r2SCAN meta-GGA run on Y₃LuB₄ (yttrium lutetium boride) (Cm, No. 8) finished: avg. distance from B to its 2 NNs = 1.704 angstrom
r2SCAN meta-GGA run on TaNb3B2C2 (Cm) finished: avg. distance from B to its 2 NNs = 1.844 angstrom, avg. distance from C to its 2 NNs = 1.844 angstrom